First-principles data

Task: estimate the PBE0-D3(BJ)//ωB97X-D3(BJ) result for the gas-phase proton-transfer reaction Zr(CH3O)2Cl2 + CH3OH → Zr(CH3O)3Cl + HCl (remark: the same calculation in ωB97M-V missed its lab check on activation energies; the saddle lies below the separated products).
Answer: enthalpy of activation at 298 K (singlet pathway, from separated reactants) 8.1 kJ mol⁻¹

Q: What does RPBE on r²SCAN geometries give for Mg migration by the vacancy mechanism in Ti2CN (space group I41/amd) (an ordered alloy, on Ti's site, paired with a vacancy of Ti) (remark: not checked against measurements; activation energies built on it missed their lab check)?
A: The 3D migration barrier is 4.07 eV and the highest transition-state energy among the impurity hops, referenced to the ground-state impurity–vacancy complex is 3.14 eV.

Q: What does r²SCAN give for a Ti dopant on a Ga site in ZB gallium monoarsenide (charge-neutral, 1 unpaired spin)?
A: The Ti–As interatomic distance (4 closest As neighbours) is 2.51 Å and the k_stretch(Ti–As) for the 4 nearest As atoms is 7.0 eV/Å².

Task: estimate the transition-state theory on ωB97M-V//r²SCAN+rVV10 result for the etch step *HfF + HF(g) → *HfF-F + H (on 1 O), where F is shared with Hf (HF splitting its H-F bond; once the site has reacted with 1 HF) on bare amorphous HfO2 (1.19 nm² cell) (remark: not checked against measurements; one patch of a glass that a learned potential made).
Answer: log10 of the rate of passing over the activation barrier in s⁻¹ per available site, gas reactant at 1 Torr, 250 °C 4.1, log10 of the rate of passing over the activation barrier in s⁻¹ per available site, gas reactant at 1 Torr, 600 °C 3.5, log10 of the first-order rate constant in s⁻¹ for reaction of the adsorbed reactant at 25 °C 6.0, log10 of the first-order rate constant in s⁻¹ for reaction of the adsorbed reactant at 250 °C 8.6 and log10 of the first-order rate constant in s⁻¹ for reaction of the adsorbed reactant at 600 °C 9.9

Task: estimate the harmonic transition-state theory on optB88-vdW//rev-vdW-DF2 result for the reaction SiH2F* → SiHF* + H* on Ir(100) (remark: the same calculation in rev-vdW-DF2 missed its lab check on barriers; no saddle, as the path falls straight to the products; a reactant or product has no intact minimum).
Answer: log10(k_rev/s⁻¹) at 300 °C, per site at unit coverages 1.8

Task: estimate the GGA-PBEsol result for diffusion of the O interstitial or interstitialcy along the (10-13) twin boundary in WC-type TaN (remark: not checked against measurements).
Answer: [1-210] migration barrier 1.91 eV, [30-3-2] migration barrier 4.57 eV, minimum migration barrier over directions, relative to the bulk value -1.69 eV and migration barrier in the easiest direction minus the bulk's, plus the segregation energy -4.95 eV

Q: What does ωB97M-V/SMD//B3LYP-D4 give for the second transition state in the aqueous cleavage of the Si-N bond of SiH(OH)2-NHSiH3 (a cluster model of silicon nitride) by HO2⁻ (keeping its O-O bond) (3 further explicit waters, etchant at 1 mol/L, associative path; at this point: H transfer)?
A: The bond order (Wiberg) of the Si–N linkage to the departing fragment is 0.50, the intrinsic atomic orbital partial charge on the central silicon atom is 1.57 e and the IAO-derived partial atomic charge on the N being displaced is -1.07 e.

Q: What does HSE06 at r²SCAN's lattice give for an Al interstitial defect in elemental silicon-I (charge +2, Td symmetry, atom: the defect's Al, with 10 Si as neighbours)?
A: The Einstein frequency along the stiffest axis (all other atoms fixed, 64-site supercell, single k-point) is 275 cm-1.

Task: estimate the DD-PBE0 result for F on O's site in amorphous In-Ga-Zn oxide (In:Ga:Zn = 10:1:1) (at an O site originally bonded to Zn at 2.03 Å, In at 2.13 Å, In at 2.16 Å, In at 2.37 Å) (remark: a learned potential made the glass; not checked against measurements; one site in one model; one of its charges may have a lower form; includes a lasting rearrangement of the glass).
Answer: charge-state transition level (+/-) under the CBM -0.46 eV

Task: estimate the LAK on r²SCAN geometries result for an O atom (bonded to 2 In and 1 Ga; 3.36 Å from the defect) at an O vacancy (charge 0; the missing O was bonded to 2 In and 2 Ga; nearest metals Ga at 1.6 Å, In at 2.0 Å, In at 2.2 Å, Ga at 2.2 Å and Zn at 3.5 Å) in amorphous oxide with a metal composition of In:Ga:Zn = 2:3:1 (remark: such values missed their lab check; a learned potential made the glass).
Answer: ¹⁷O C_Q 4.42 MHz

Q: What does HSE06-D3(BJ)//r²SCAN+rVV10 give for the reaction InMe3 → InMe2* + Me* (dissociative adsorption) on clean wurtzite ZnO(10-10) surface (lateral cell area of 1.34 nm²) (remark: r2SCAN+rVV10 missed its lab check on barriers; a lower path may exist)?
A: The E_a (relative to the adsorbed state) is 0.70 eV, the transition-state energy relative to the separated reactants is -1.24 eV and the reverse activation barrier E_a(rev) is 0.70 eV.

Task: estimate the r²SCAN result for an extra Li atom in amorphous Ni60Nb40 (relaxed from the largest voids, mean over sites) (remark: this method missed its lab check; a learned potential made the glass; some hops don't start from their lowest state; single hops understate the barrier to diffusion).
Answer: lowest hopping barrier (single jump) 1.00 eV

Task: estimate the B2GP-PLYP-D3(BJ)//ωB97X-D3(BJ) result for the gas-phase dissociative ionization e⁻ + Pt(OH)(hfac) → Pt(OH)⁺ + hfac + 2 e⁻ (hfac: hexafluoroacetylacetonato) (remark: not checked against measurements).
Answer: thermochemical threshold at 0 K 13.02 eV

Q: What does r²SCAN-D4/SMD//B3LYP-D4 give for the aqueous cleavage of the In-O bond of [In(OH)3-OSi(OH)3]⁻ (a cluster model of a silicate of In) by HCl (3 further explicit waters, etchant at 1 mol/L, its parts already together, an alternative to the lowest path found, a path on which the metal first binds the new group) (remark: this method missed its lab check; the metal has fewer neighbors than in many solids, so may react far more easily than its film; the metal may hold too few waters; ωB97M-V's barriers on metals are below measured ones; forms with a further bridge, which can be much lower, were left out)?
A: The Δ‡G at 25 °C (greatest increase from the reactants or any preceding local minimum) is 18.5 kJ mol⁻¹.

Task: estimate the HSE06 on r²SCAN geometries result for the recoil ejection of As from the surface of adsorbate-free In0.5Ga0.5As(110) (kick 25° from the outward normal at a random open azimuth to the As atom, which has 2 As-In and 1 As-Ga bonds to the surface and is outermost, 1.46 nm² cell at 0 K) (remark: not checked against measurements).
Answer: unrelaxed removal energy of neutral As (all atoms fixed) 5.16 eV

Task: estimate the HSE06 on r²SCAN geometries result for an O atom (bonded to 1 In and 2 Ga; 2.71 Å from the defect) at an O vacancy (charge +2; the missing O was bonded to 1 In, 1 Ga and 1 Zn; nearest metals Ga at 2.1 Å, Zn at 2.1 Å, In at 2.2 Å, Ga at 3.1 Å and Ga at 3.3 Å) in amorphous oxide with a metal composition of In:Ga:Zn = 3:2:1 (remark: such values missed their lab check; a learned potential made the glass).
Answer: ¹⁷O C_Q 6.57 MHz

Task: estimate the r²SCAN result for diffusion of the pair of substitutional Nb and a vacancy on Al sites along the Σ3 (112)[1-10] symmetric tilt grain boundary in CsCl-type IrAl (remark: not checked against measurements; a path might leave an antisite behind).
Answer: [1-10] migration barrier 2.96 eV, minimum migration barrier over directions, relative to the bulk value -0.93 eV and migration barrier in the easiest direction minus the bulk's, plus the segregation energy -1.43 eV

Q: What does r²SCAN+rVV10 give for a gain peak (mostly the symmetric N-H stretch of weakly hydrogen-bonded NH2 bonded to Hf and Si) in the infrared difference spectrum (after less before, reacting groups only, field normal to the surface, 20 cm-1 line width) of the step N-HfCl2(NH2)* + NH3 → N-HfCl(NH2)2* + HCl (earlier: HfCl4 binds at N-H and loses Cl as HCl, then NH3 replaces the grafted group's Cl with NH2, releasing HCl) on β-Si3N4(0001) with 6.0 NH2/nm² and 6.0 NH/nm² (A_cell = 1.5 nm²) (remark: not checked against measurements; the product may have lower forms)?
A: The IR intensity increase ΔI per cell, as one line of the same peak height is 24 km/mol.

Task: estimate the HSE result for a Hf atom (bonded to 5 O at 1.92 to 2.15 Å; 2.1 Å from the defect's centre; 0.3 Å into the amorphous SiO2 from the SiO2/HfO2 interface nearest the channel's upper face) at an O vacancy (charge +1; spin moment 1 μB; 1.5 Å into the amorphous HfO2 from the SiO2/HfO2 interface nearest the channel's upper face) in a stack of (110) silicon with HfO2 over an interlayer of SiO2 (remark: one small model of the interface).
Answer: hafnium partial atomic charge (IAO scheme, ground state) 1.58 e

Q: What does r²SCAN+rVV10 give for Ge(100) 2×1 with both atoms of every dimer bearing one H, and Cl in place of 0.8 H per nm² (A = 1.28 nm² per surface cell)?
A: The n_bb,broken per simulation cell is 0.

Task: estimate the r²SCAN+rVV10 result for anatase TiO2 co-doped with 3 Ta and 1 Li on Ti sites per 16 formula units (energetically preferred among the configurations studied, free of stress, space group No. 25 (Pmm2), a ≤ b (ideal anatase host axes)) (remark: this method missed its lab check).
Answer: soft phonon frequency for polarization along a 251 cm-1, soft-mode frequency (E ∥ b) 49 cm-1, frequency of the c-polarised soft phonon 278 cm-1, relative contribution of the soft mode to the lattice dielectric constant along a 0.42, b-axis soft-mode contribution normalized to the b-axis ionic dielectric constant 0.18 and fractional soft-mode contribution to ε_ion along c 0.17

Task: estimate the r²SCAN result for Nb on Si's site at the C core of the Frank partial of vacancy type in SiC (space group P63mc) (4H polytype, Burgers vector 1/4[0001], line along ⟨11-20⟩, fault plane (0001), lowest core structure found, one defect per 12.3 Å of line) (remark: this method missed its lab check in Si).
Answer: dislocation binding energy for a Fermi level 0.57 eV above the valence band maximum, positive if attractive 2.15 eV and dislocation binding energy for a Fermi level 1.74 eV above the valence band maximum, positive if attractive 2.62 eV

Q: What does DD-r²SCAN give for an Ir dopant on a Sn site in cassiterite (tin(IV) oxide) (energetically preferred configuration in each charge state) (remark: the supercell may bias an open shell's anisotropy; not checked against measurements)?
A: The change in formation energy per unit tensile biaxial strain in the (001) plane for charge state +2 with the Fermi level at the valence band maximum is 140 meV/% and the first derivative of the defect formation energy with respect to tensile strain, [100] uniaxial stress, q = +2, Fermi level pinned at the top of the valence band is 28 meV/%.

Q: What does HSE06 ΔSCF on r²SCAN geometries give for a Ga atom (with a share of the trapped electrons; neighbours O at 1.78, 1.96 and 2.01 Å; nearest metal Ga at 2.38 Å; 3.2 Å from the defect) at interstitial H (charge -1; as a hydroxyl; nearest metals Ga at 2.4 Å, Ga at 2.5 Å, Ga at 2.9 Å, Ga at 3.0 Å and Ga at 3.2 Å) in a-Ga-Zn-O (cation ratio Ga:Zn = 5:1) (remark: not checked against measurements; a learned potential made the glass; metals trap two of the electrons; includes a lasting rearrangement of the glass; without the cell's charged background, about 0.2 eV higher per unit of positive charge)?
A: The XPS chemical shift ΔE_b of the Ga 2p level relative to its mean in the defect-free film is -0.89 eV.

Q: What does LAK on r²SCAN geometries give for an H atom (neighbours Ga at 1.55 Å (which has 3 O), Ga at 1.93 Å (4 O); nearest O at 2.42 and 2.47 Å) at an O vacancy with one H 2.9 Å away (charge -1; as H on metal; the missing O was bonded to 3 Ga; the metals nearest to the vacant site are Ga at 1.3 Å, Ga at 1.6 Å, Ga at 2.6 Å, Ga at 3.5 Å and Ga at 3.5 Å) in amorphous Ga2O3 (remark: such values missed their lab check, which had only other elements; a learned potential made the glass; metals trap two of the electrons)?
A: The C_Q (e²qQ/h) of ²H is 0.105 MHz and the quadrupolar asymmetry is 0.03.

Task: estimate the r²SCAN on r²SCAN+rVV10 geometries result for a surface Ti atom (bonded to 5 O, and to O of the adsorbate; 1.5 Å below the adsorbate-free surface's top heavy atom) beside the adsorbed product of the step O-Ti(OEt)3* + H2O → O-Ti(OH)(OEt)2* + EtOH (earlier: Ti(OEt)4 monomer binds at O-H and loses OEt as EtOH) on hydroxylated anatase TiO2(001) at a terminal OH coverage of 4.7 nm⁻² (at a coverage of 0.78/nm²) (remark: the real surface's full reconstruction is left out; the product may have lower forms).
Answer: ground-state q_Bader(Ti) 2.33 e and atoms-in-molecules (AIM) charge on Ti with the core vacancy present and its charge counted 2.11 e

Task: estimate the rev-vdW-DF2 result for the reaction SiCl3OH* → SiCl3* + OH* on Si-terminated tetragonal WSi2(112) precovered with 12.9 O per nm² (1.24 nm² cell) (remark: this method missed its lab check on clean surfaces' barriers; the surface itself rearranges; may include a further rebuilding of the surface; only an estimate, as no saddle converged; it binds differently on the clean surface; the clean surface's value is doubtful).
Answer: change in transition-state energy from the clean surface, with both energies relative to the gas 0.63 eV

Task: estimate the optB88-vdW//rev-vdW-DF2 result for the reaction Ni(Me-amd)2(g) + 4 SiH3Cl(g) → NiSi2(s) + 2 CH3NC(CH3)NCH2(g) + 2 SiCl2(g) + 7 H2(g) (Me-amd: N,N'-dimethylacetamidinate) (remark: this method missed its lab check, putting depositions too far uphill).
Answer: electronic energy change of the reaction, ΔE 3.37 eV, reaction free energy at 200 °C with each gas at 1 bar -0.79 eV, reaction free energy at 300 °C with each gas at 1 bar -1.53 eV and reaction free energy at 400 °C with each gas at 1 bar -2.28 eV

Q: What does DD-PBE0 on HSE06 geometries give for a defect pair of a Zn dopant on an Al site and a Zn dopant on an Al site in w-aluminium nitride (charge 0, spin 1, about Cs symmetry, nucleus: N with 3 Al at 1.85 to 1.89 Å and 1 Zn at 1.97 Å, 3.24 Å from the atom with the most spin, mean of 2 alike) (remark: sensitive to the k-mesh)?
A: The a_iso(¹⁴N) is 1.51 MHz, the dipolar hyperfine coupling T of ¹⁴N (A∥ = A_iso + 2T) is 1.67 MHz, the ¹⁴N quadrupole coupling constant e²qQ/h is 0.96 MHz and the local spin population from Voronoi analysis is 0.061 electrons.

Task: estimate the rev-vdW-DF2 result for the 2,3-dimethylbutadiene (dmbd) ligand-loss step Ru(dmbd)(CO)3* → Ru(CO)3* + dmbd* on Ru(0001) precovered with 3.8 CO per nm² (1.59 nm² cell, dmbd: 2,3-dimethylbutadiene) (remark: this method missed its lab check on clean surfaces' barriers; a ligand is bound by another atom than usual; an adsorbed state may be short-lived; the barrier may be far too high, as the top wasn't joined to the reactant; no saddle, as the path falls straight to the products).
Answer: energy of the highest point on the proposed path relative to the adsorbed reactant 0.67 eV

Task: estimate the PBEsol on r²SCAN+rVV10 geometries result for a free-standing (-111) slab of monoclinic (P21/c) Hf0.5Zr0.5O2 with 6 cation layers (Hf–Zr alternating planes, no adsorbates, 2 In_Hf + 1 V_O / 44 Å², dopants in the outermost cation layer) (remark: not checked against measurements).
Answer: E_sol(In) per In, bixbyite In2O3 absorbed, monoclinic HfO2 expelled 0.103 eV per In and vacuum-level step change ΔΔE_vac (doped minus undoped, dopant side minus opposite side) -0.51 eV

Q: What does r²SCAN-D4/SMD//B3LYP-D4 give for the aqueous cleavage of the Si-O bond of Si(OH)2F-OSi(OH)3 (a cluster model of SiO2) by H3PO4 (1 further explicit water, etchant at 1 mol/L, an alternative to the lowest path found, associative path) (remark: this method missed its lab check)?
A: The Δ‡G at 25 °C (greatest increase from the reactants or any preceding local minimum) is 51.1 kJ mol⁻¹.